With DFT-PBE, we obtain for orthorhombic HInO2 [Pmn2_1, No. 31] (-3.6% equibiaxial strain in (001), other strain components zero) (remark: doubtful) a harmonic average of the effective mass of holes over crystal directions of 1.508 m₀.
With DFT-PBEsol, we obtain for a free-standing 2D crystal of YOBr an electron affinity (EA) of 2.53 eV.
Calculations on tetragonal Ba2In2MnO6 [I4/mmm, No. 139] with DFT-PBEsol yield a density of 6.503 g/cm3, a mean nearest-neighbour (NN) spacing of 2.138 angstrom, a cell length a of 3.795 angstrom, a unit cell dimension c of 23.23 angstrom and a mean bond length between the In site and its 2 nearest neighbours of 2.059 angstrom.
Calculations on rock-salt VH [Fm-3m] with DFT-PBEsol (remark: doubtful: the cell is unstable against strain in DFT) yield an elastic stiffness constant C11 of 202.2 GPa, an elastic stiffness constant C12 of 221.9 GPa and an elastic stiffness constant C44 of -28.97 GPa.
With MACE-MPA-0 (machine-learned potential), we obtain for AlPO4 [P21] a ΔE relative to I-4 of 1.89 meV per atom.
With DFT-PBEsol, we obtain for rhombohedral ScZnInO4 [R3m, No. 160] (uniaxial strain ∥ [11-20]: -1.6%) (remark: without LO-TO splitting) a highest optical phonon frequency at Γ of 637 cm⁻¹.
With DFT-PBE, we obtain for Li2BiNbO6 [R-3] a density of 5.910 g/cm3, a mean nearest-neighbour (NN) spacing of 1.987 angstrom, a cell length a of 5.266 angstrom, a unit cell dimension c of 14.45 angstrom and a mean bond length between the Bi site and its 6 nearest neighbours of 2.133 angstrom.
Calculations on tetragonal MgCu3S4 [P4mm, No. 99] with DFT-PBE yield a volume of 19.1 Å³ per atom.
With DFT-PBE, we obtain for hexagonal ZrMoP [P-62m, No. 189] (+0.8% isotropic strain within the (0001) plane) a total DOS at the Fermi energy of 0.429 states/eV per atom.
With DFT-r2SCAN, we obtain for tetragonal Cr3NaN [P-4m2, No. 115] a DOS near E_F (about ±0.4 eV) of 0.407 states/eV per atom and a largest on-site spin moment of 2.969 Bohr magnetons.
Calculations on Pb2FeTaO6 [Pmm2] (+2% biaxial strain in the (010) plane, other dimensions held) with PET-OMat-S (machine-learned potential) (remark: not the ground state) yield an E(ε) − E(0) of 8.579 meV per atom and a mean in-plane stress σ_∥ (positive = tensile) of 4.682 GPa.
Calculations on rhombohedral Sb2Se2Te [R3m, No. 160] with DFT (LDA) yield a minimum optical phonon frequency ω_min at the Γ point (imaginary modes negative) of 54.98 cm⁻¹.
Calculations on cubic RuSi2 [Fm-3m, No. 225] with DFT-PBEsol yield a volume of 14.9 Å³ per atom.
With DFT-PBE, we obtain for rhombohedral Fe2Ag4GaSi [R-3m, No. 166] a density of 8.370 g/cm3, a mean nearest-neighbour (NN) spacing of 2.724 angstrom, a cell length a of 4.484 angstrom, a unit cell dimension c of 21.91 angstrom and a mean bond length between the Fe site and its 8 nearest neighbours of 2.744 angstrom.
With DFT-PBE, we obtain for CaFe2PAs [I4mm] a DOS near E_F (about ±0.2 eV) of 0.449 states/eV per atom.
With DFT-PBEsol, we obtain for CdZn5S6 [P3m1] (+1.5% biaxial strain in the (0001) plane) an E(ε) − E(0) of 3.617 meV per atom and a mean in-plane stress σ_∥ (positive = tensile) of 2.019 GPa.